Computed values

Q: What does r2SCAN give for a Zn atom (bonded to 4 O; 3.03 Å from the defect) (the lower in coupling of 2 such) at interstitial H (charge -1; as H on metal; nearest metals Ga at 1.6 Å, Zn at 2.6 Å, Zn at 2.9 Å, Zn at 3.0 Å and Zn at 3.0 Å) in amorphous 1:1:4 indium-gallium-zinc oxide (remark: such values missed their lab check; a learned potential made the glass; usually not the lowest form at this charge)?
A: The ⁶⁷Zn C_Q is -18.3 MHz and the asymmetry parameter η of the electric field gradient tensor is 0.33.

Q: What does r2SCAN give for a Zn atom (bonded to 4 O; 3.19 Å from the defect) at an O vacancy (charge +2; the missing O was bonded to 1 In and 2 Ga; nearest metals In at 2.1 Å, Ga at 2.6 Å, Ga at 2.7 Å, Zn at 3.2 Å and In at 3.3 Å) in amorphous 2:1:1 indium-gallium-zinc oxide (remark: such values missed their lab check; a learned potential made the glass)?
A: The ⁶⁷Zn C_Q is 28.5 MHz and the asymmetry parameter η of the electric field gradient tensor is 0.83.